Within r2SCAN+rVV10, the clean m-WO3(001) surface with an adsorbed Rh_6 cluster (energetically preferred flat adsorption geometry) (remark: may include a change of the surface itself; the flat form isn't level) is found to have a shortest Rh-Rh bond length in the cluster of 2.40 Å, a d_min to surface O of 1.91 Å, an overall charge state of the cluster from Bader charge analysis of 1.75 e, a total Hirshfeld spin moment of the cluster of 1.8 Bohr magnetons and an adhesion energy from a single-point free-cluster reference at the supported geometry (positive if bound) of 6.68 eV.